When C2H6 on the Mo/Si-terminated (110) surface of tetragonal MoSi2 is calculated with optB88-vdW//rev-vdW-DF2 (remark: the same calculation in rev-vdW-DF2 missed its lab check), the adsorption energy (negative if bound) is -0.40 eV and the formation energy (against CH4(g) and H2(g)) is 0.31 eV.
We ran r²SCAN+rVV10 on HNMe2 adsorbed on hydroxylated hexagonal La2O3(0001), with 10.0 OH per nm² (molecular adsorption, coverage 0.83 nm⁻²) (remark: one of several forms of this termination; the surface is metastable, as it has a lower form; a bond of the surface opens) and found that its net Bader charge on the adsorbate is -0.01 e and its vacuum level shift on adsorption is 0.04 eV.
When interstitial nitrogen (N_i) diffusion in fcc Ir (path: the lowest for long-range travel) is calculated with DFT-r2SCAN (remark: the same calculation in PBEsol missed its lab check), the migration volume (positive if pressure raises the barrier) is 0.5 Å³, the slope of the migration barrier with tensile biaxial strain in the (111) plane (minimum over orientations) is -154 meV/%, the slope of the migration barrier with tensile biaxial strain in the (111) plane (maximum over orientations) is 28 meV/% and the slope of the migration barrier with tensile strain under uniaxial stress along [100] is -5 meV/%.
We ran RPBE//r²SCAN+rVV10 on the reaction La* + NH3(g) → La(NH3)* at a top La atom (originally bonded to 8 Cl) on (10-10) facet of LaCl3 (periodic surface cell, 1.96 nm² in area) (remark: not checked against measurements) and found that its reaction energy of the ligand's uptake is -0.71 eV.
When an O atom (bonded to 1 In and 2 Ga; 2.67 Å from the defect) at interstitial H (charge -1; as H on metal; nearest metals In at 1.9 Å, Ga at 2.0 Å, Zn at 2.6 Å, Ga at 3.1 Å and Zn at 3.4 Å) in amorphous-phase InGaZnO4 is calculated with DFT-r2SCAN (remark: such values missed their lab check; a learned potential made the glass; usually not the lowest form at this charge), the quadrupole coupling C_Q of ¹⁷O is 4.49 MHz and the field-gradient asymmetry η is 0.77.
We ran RPBE//rev-vdW-DF2 on SiH/Ru(10-15) (slab area 1.35 × 10⁻¹⁴ cm² per cell) (remark: at best metastable in rev-vdW-DF2) and found that its mean formation energy per adsorbate (3.0 per nm², against SiH4(g) and H2(g)) is -1.94 eV and its mean formation energy per adsorbate (14.8 per nm², against SiH4(g) and H2(g)) is -1.06 eV.
We ran binary-encounter-Bethe (BEB) theory on Hartree-Fock orbitals with an ωB97M-V threshold on gaseous YCl2(NHMe) (name: dichloro(methylamido)yttrium) (remark: not checked against measurements; Hartree-Fock's electronic state may differ from DFT's) and found that its total electron-impact ionization cross section at 10 eV is 0.139 Å², its total electron-impact ionization cross section at 12 eV is 0.453 Å², its total electron-impact ionization cross section at 15 eV is 2.50 Å², its total electron-impact ionization cross section at 20 eV is 6.21 Å², its total electron-impact ionization cross section at 30 eV is 10.9 Å² and its total electron-impact ionization cross section at 50 eV is 14.8 Å².
We ran DFT-r2SCAN on a pair made of substitutional carbon on the oxygen site and substitutional carbon on the oxygen site in ordered Hf0.5Zr0.5O2 [Pc, #7] (polar orthorhombic phase, Hf and Zr in alternate (001) planes, charge -2, at a 4-fold site of O and a 3-fold site of O, C1 symmetry, local vibrational mode: the highest of 2, mainly a stretch of C-C) (remark: its lab check passed, but had no case like this) and found that its isotope shift of the harmonic wavenumber (¹³C in place of ¹²C at both of the defect's C) is -38.9 cm-1.
When gaseous La(NH2)2 (name: diamidolanthanum) is calculated with binary-encounter-Bethe (BEB) theory on Hartree-Fock orbitals with an ωB97M-V threshold (remark: not checked against measurements; Hartree-Fock's electronic state may differ from DFT's), the electron-impact ionization rate coefficient (Maxwellian electrons, kT = 2 eV) is 5.2e-15 m³/s, the electron-impact ionization rate coefficient (Maxwellian electrons, kT = 3 eV) is 1.6e-14 m³/s, the electron-impact ionization rate coefficient (Maxwellian electrons, kT = 5 eV) is 4.7e-14 m³/s and the electron-impact ionization rate coefficient (Maxwellian electrons, kT = 10 eV) is 1.4e-13 m³/s.
We ran scalar-relativistic r²SCAN on an isolated neutral P–Tl atom pair (unrestricted formalism, lowest electronic state obtained) and found that its net number of unpaired spins (2.4 Å apart) is 2.
When the gas-phase dissociative ionization e⁻ + Te(vinyl)2 → Te(vinyl)⁺ + C2H3 + 2 e⁻ is calculated with CCSD(T)//ωB97X-D3(BJ) (remark: not checked against measurements), the thermochemical threshold energy at 0 K is 10.87 eV.
When an O atom (bonded to 2 In and 1 Ga; to 3 In and 1 Ga without the defect; 2.47 Å from the defect) at an O vacancy (charge +2; the missing O was bonded to 3 In and 1 Ga; nearest metals In at 2.2 Å, Ga at 2.3 Å, In at 2.3 Å, In at 2.8 Å and Ga at 3.1 Å) in amorphous InGaO_x (In/Ga = 3/1) is calculated with HSE06 on r²SCAN geometries (remark: such values missed their lab check; a learned potential made the glass), the quadrupole coupling C_Q of ¹⁷O is 5.58 MHz.
When BaSnO3 (perovskite) (biaxially strained (001) film, ε = -2%, space group I4/mcm, pseudo-cubic frame with a ≤ b) is calculated with DFT (LDA) (remark: not checked against measurements), the lattice constant a is 4.003 Å, the lattice constant b is 4.003 Å, the lattice constant c is 4.155 Å, the volume per formula unit is 66.60 Å³ and the mean bond angle at the anions that join octahedra is 171.8 degrees.
When B-doped wurtzite Al0.75Sc0.25N with B on 8.33% of cation sites ((0001) layer under equibiaxial strain of +1%, one Al32Sc12B4N48 special quasi-random cell, domain-wall-free polarity inversion through the h-BN-like layered structure) is calculated with DFT-r2SCAN (remark: not checked against measurements), the switching barrier is 181.2 meV per formula unit and the energy of the reversed state relative to the start, with the dopants left in place is 13.5 meV per formula unit.
We ran HSE06 on r²SCAN+rVV10 geometries on zinc blende AlN with Ca on 12.5% of the cation sites and Zr on 12.5% of the cation sites (stress-free, one quasi-random Al36Ca6Zr6N48 cell) (remark: not checked against measurements) and found that its highest filled level relative to the wurtzite phase's (aligned at the anions) is -0.31 eV and its lowest empty level relative to the wurtzite phase's (aligned at the anions) is -0.09 eV.
We ran PBEsol (partly with r²SCAN force constants) + T-matrix and Boltzmann transport on the oxygen interstitial in 3C-GaP (1×10²⁰ cm⁻³ of defects in the -2 charge state, neglecting phonon-carrier scattering) (remark: the same calculation in r2SCAN missed its lab check on dopants that give free carriers; the defect's scattering is probably a little low) and found that its reduction of the lattice thermal conductivity at 300 K is 61 % and its added thermal resistivity at 300 K is 16 m K/kW.
We ran LDA on r²SCAN geometries on the double Shockley stacking fault (6,2) on (0001) in SiC [P6_3mc, #186] (4H polytype, Zhdanov symbol read in the direction of the Si-terminated face) and found that its step in an electron's potential energy across the fault (going towards the cation face) is -0.251 eV.
When Ru(acac)3 precursor on hydroxylated α-Al2O3(0001) (bridging OH density 15.3 per nm²) (molecular adsorption, coverage 0.73 nm⁻²) is calculated with r²SCAN+rVV10, the net Bader charge on the adsorbate is 0.01 e, the vacuum level shift on adsorption is -0.41 eV and the magnitude of the adsorbate's Hirshfeld spin moment is 0.99 μB.
We ran r²SCAN+rVV10 on BF3 adsorbed on bare cubic TaN(100), distorted (coverage 0.65 per nm², intact) (remark: this method missed its lab check; the thin slab distorts; the surface is metastable, as it has a lower form) and found that its adsorption energy (negative if bound) is -2.27 eV.
We ran PBE0-D3(BJ)//ωB97X-D3(BJ) on the gas-phase dissociative electron attachment e⁻ + YCl3(NHMe2) → YCl3⁻ + HNMe2 (remark: not checked against measurements) and found that its thermochemical threshold energy at 0 K is 0.13 eV.
When a Si atom (in C3H7ClSi; bonded to C and Cl, and to 2 O of the surface) of the adsorbed product of the step O-H* + O-Si(nPr)Cl2* → (O)2Si(nPr)Cl* + HCl (earlier: Si(nPr)Cl3 binds at O-H and loses Cl as HCl) on amorphous SiO2 with a surface OH density of 4.1 nm⁻² (surface coverage 0.69 nm⁻²) is calculated with HSE06 ΔSCF on r²SCAN+rVV10 geometries (remark: not checked against measurements; one small patch, and a learned potential made the glass; the surface is metastable, as it has a lower form; the product may have lower forms), the core-level Si 2p3/2 binding-energy shift (relative to Si bonded to C and 3 Cl in gaseous Si(nPr)Cl3) is -0.42 eV.
When amorphous indium-titanium oxide with a cation ratio of In:Ti = 5:1 is calculated with DFT-r2SCAN (remark: a learned potential made the glass; not checked against measurements), the mean Bader charge of In is 1.95 e, the mean Bader charge of Ti is 2.29 e and the mean Bader charge of O is -1.27 e.
When a Ga atom (bonded to 4 O; 3.27 Å from the defect) at interstitial H (charge +1; as a hydroxyl; nearest metals Ga at 2.4 Å, In at 2.6 Å, In at 2.7 Å, In at 3.0 Å and Ga at 3.3 Å) in amorphous multicomponent oxide with In, Ga and Zn cations in a mole ratio of 2:2:1 is calculated with DFT-r2SCAN (remark: not checked against measurements; a learned potential made the glass; includes a lasting rearrangement of the glass; without the cell's charged background, about 0.2 eV higher per unit of positive charge; with the core hole its sign may differ), the initial-state Ga 1s binding-energy shift (relative to its element's mean in the defect-free film) is 0.00 eV and the initial-state Ga 1s binding-energy shift (relative to the same atom without the defect) is -0.08 eV.
When the removal of one surface atom as SiF3(g) on Si0.5Ge0.5(100)-(2×1) surface with one Cl on each dimer atom, after F has replaced 6.5 Cl per nm² (periodic surface cell, 1.23 nm² in area) is calculated with RPBE//r²SCAN+rVV10 (remark: not checked against measurements; a rebuilt layer, which a real surface needn't reach; an upper bound; one random arrangement of the alloy), the removal energy (at the easiest site found, with any ligands taken from the surface) is 2.45 eV.
We ran ωB97M-V//ωB97X-D3(BJ) on the OH⁺ + RhO(OH) + 2e⁻ fragmentation channel of gas-phase RhO(OH)2 under electron impact (remark: not checked against measurements) and found that its thermochemical threshold energy at 0 K is 15.83 eV.
We ran transition-state theory on ωB97M-V//r²SCAN+rVV10 on the reaction [C4H10O3P]* + Ru(tmm)(CO)3 → [C4H10O3P]Ru(tmm)(CO)2* + CO (Ru(tmm)(CO)3 = tricarbonyl(trimethylenemethane)ruthenium) at a full inhibitor layer of butylphosphonic acid (bound by BuPO3H2 + OH* → PC4H10O3* + H2O; 3.3 per nm²), less one molecule per cell, on amorphous HfO2 with 6.7 OH per nm² (1.19 nm² cell, gas at 10 Pa) (remark: not checked against measurements; an unconfirmed saddle; one patch of a glass that a learned potential made; with estimated vibrations) and found that its Arrhenius activation energy of the reaction from the adsorbed state (250 °C) is 1.68 eV, its log10 of the rate constant of the reaction from the adsorbed state in s⁻¹ (250 °C) is -3.0, its log10 of the reverse rate constant in s⁻¹ (250 °C) is 7.9 and its log10 of the reaction probability per collision (250 °C) is -13.2.
We ran PBEsol ΔSCF on r²SCAN+rVV10 geometries on a C atom (in C5H7O2; bonded to H and 2 C) of reacted acetylacetone (enol) (split into C5H7O2 (on Ga) and H (on N)) on clean GaN(10-10) (surface coverage 1.01 nm⁻²) (remark: not checked against measurements; other products may be lower) and found that its core-level C 1s binding-energy shift (relative to C bonded to H and 2 C in gaseous Hacac) is -0.95 eV.
We ran optB88-vdW//rev-vdW-DF2 on an adlayer of SiF on Mo(110) (1.12 nm² cell) (remark: at best metastable in rev-vdW-DF2) and found that its mean formation energy per adsorbate (14.3 per nm², against HF(g), SiH4(g) and H2(g)) is -1.84 eV.
When Pt(acac)2 in the solid state (1 formula unit per primitive cell of the P-1 molecular crystal) is calculated with rev-vdW-DF2, the density is 2.410 g/cm³ and the lowest optical phonon wavenumber at Γ is 57 cm-1.
We ran rev-vdW-DF2 on Al(dmap)I2 adsorbed on Al-terminated θ-CuAl2(001) (dmap: 1-dimethylamino-2-propoxide) (remark: some starts fell apart, so it may be short-lived) and found that its Al-N bond length within the adsorbate is 2.10 Å, its longest C-N bond length within the adsorbate is 1.49 Å and its longest Al-I bond length within the adsorbate is 3.04 Å.
When zinc-blende-type Al0.83Sc0.17N alloyed with Ga at a cation fraction of 8.33% (σ = 0, single SQS configuration, Al36Sc8Ga4N48) is calculated with HSE06 on r²SCAN+rVV10 geometries (remark: not checked against measurements), the highest filled level relative to the wurtzite phase's (aligned at the anions) is -0.17 eV and the lowest empty level relative to the wurtzite phase's (aligned at the anions) is -0.95 eV.
When the reaction La* + F* + SiI4(g) → LaI* + SiFI3(g) at a top La atom (originally bonded to 9 F) on (0001) facet of LaF3 (periodic surface cell, 1.33 nm² in area) is calculated with rev-vdW-DF2//r²SCAN+rVV10 (remark: not checked against measurements), the reaction energy of the ligand's uptake is -0.55 eV.